Simulation summary

* CaCr3O4 (space group Pm-3n): r2SCAN+U maximum magnetic moment on an individual atom 2.83 μB, spontaneous magnetization 0.00 T, ferromagnetic stabilization energy relative to the lowest competing magnetic order -345 meV per magnetic atom
* Au2BaNbS4 (space group I222): DFT-r2SCAN maximum magnetic moment on an individual atom 0.50 μB, spontaneous magnetization 0.00 T, ferromagnetic stabilization energy relative to the lowest competing magnetic order -39 meV per magnetic atom
* Ag2HfIrO5 (space group Cmc21): DFT-r2SCAN (remark: the magnetic order is undecided) maximum magnetic moment on an individual atom 0.66 μB, spontaneous magnetization 0.00 T, Fermi-level spin polarization magnitude 0.00 %, ferromagnetic stabilization energy relative to the lowest competing magnetic order -3 meV per magnetic atom
* NiPd2 (space group I4/mmm): DFT-r2SCAN maximum magnetic moment on an individual atom 1.08 μB, spontaneous magnetization 0.46 T, Fermi-level spin polarization magnitude 73 %, ferromagnetic stabilization energy relative to the lowest competing magnetic order 28 meV per magnetic atom